Within SevenNet-l3i5+D3(BJ) (machine-learned potential), a neutral Ta interstitial in Ta2O5 [Pbam] (28-atom cell, O-rich) is found to have a formation energy E_f of 12.82 eV.

Within r2SCAN+rVV10, ordered Ge0.5SiSn0.5C (010) [Cm, no. 8] (d_slab = 6.9 Å) is found to have an electron affinity of 4.58 eV.

The (11-20) surface of MgPb [R-3m] (5.3 Å film) was studied in DFT-PBE, where its average DOS within approximately ±0.2 eV of the Fermi level equals 0.507 states/eV per atom.

Within rSCAN, ordered Ga0.5Al0.5N (110) [P4/mmm, no. 123] (d_slab = 8.3 Å) is found to have a theoretical smallest direct gap of 2.222 eV.

A nanosheet of CdHgPCl [R3m, no. 160] (layer count 3) was studied in PBEsol+D3(BJ) (remark: doubtful: the k-mesh, or the interpolation on it, may be too coarse), where its work function Φ equals 4.46 eV.

Within SevenNet-0 (machine-learned potential), In2GeMoS8 [I-4m2, no. 119] is found to have an E_form of -0.35 eV atom⁻¹.

Within WC, CSi3 [R3m, no. 160] is found to have a theoretical band gap of 0.00 eV.

Within DFT (LDA), the point defect Sc_Sn in Pb2SnTiO6 [P4mm, no. 99] (1/4 substitution) (remark: doubtful: it includes the strain energy of another functional's geometry) is found to have a ΔE_sub of -4.15 eV.